DFT results

Calculations on the (210) face of tetragonal Li2Sn5 intermetallic in P4/mbm, no. 127 (terminated by 2 Sn over Sn) with r2SCAN yield a work function of 4.32 eV.